Computed values

| Compound | Space group | Theory | Remark | Magnetization M [μB/atom] |
|---|---|---|---|---|
| CaCu2F9 | P321, trigonal | DFT (r2SCAN) | - | 0.00 |
| NaMn4AsSe3 | Pmm2 | DFT (r2SCAN) | - | 0.00 |
| ErRuSn | Imm2, orthorhombic | DFT (PBE) | 4f moments left out | 0.00 |
| CsNbF6 | R-3 | DFT (r2SCAN) | - | 0.00 |
| Al2FeZr6 | P-62m, hexagonal | DFT (PBE) | - | 0.00 |
| Bi2FeMnO6 | P1, triclinic | r²SCAN+U | - | 0.10 |
| HfLiNS | R-3m, rhombohedral | DFT (r2SCAN) | - | 0.00 |
| Be4RuSi | F-43m, cubic | DFT (r2SCAN) | - | 0.00 |
| trirutile copper(II) tantalate | - | DFT (r2SCAN) | - | 0.11 |
| Mn6Fe3Ga | I41md | DFT (r2SCAN) | - | 0.00 |
| La4Rh3Te4 | Imm2, orthorhombic | DFT (PBE) | - | 0.00 |
| YAlN2 | P4/nmm | hybrid DFT (HSE06) | - | 0.00 |